{"formula": "Zr2GeTe2", "sg": "P-3c1, No. 165", "xc": "r²SCAN+D4", "density [g/cm³]": 6.19, "energy above competing phases [meV/atom]": 36, "states at Fermi level [per eV per atom]": 0.29}
{"formula": "Zr3Sc2BaC5", "sg": "C2/m, No. 12", "xc": "r²SCAN", "net moment [μB/atom]": 0.00}
{"formula": "(001)-oriented monoclinic tungsten trioxide surface", "sg": "P2_1/c, No. 14", "case": "on: cation", "xc": "r²SCAN", "adsorption energy of H2O on a metal or metalloid ion [eV]": -0.99, "adsorption energy of NH3 on a metal or metalloid ion [eV]": -1.29, "adsorption energy of H2O on a metal or metalloid ion less that of NH3 [eV]": 0.30}
{"formula": "TiRu2OsAl2", "sg": "P-3m1", "case": "(11-20) surface", "xc": "RPBE", "remark": "on (11−20), nearest to Os", "barrier to splitting gaseous N2 in RPBE [eV]": 0.08}